{"formula": "Hf4WSi5", "sg": "R-3m", "xc": "MACE-MPA-0 (machine-learned potential)", "polycrystalline shear modulus in the Voigt-Reuss-Hill approximation [GPa]": 45.77, "Young's modulus E in the Hill approximation [GPa]": 121.6, "single-crystal elastic constant C11 [GPa]": 170.0, "single-crystal elastic constant C12 [GPa]": 71.45, "single-crystal elastic constant C13 [GPa]": 106.8, "single-crystal elastic constant C33 [GPa]": 154.8}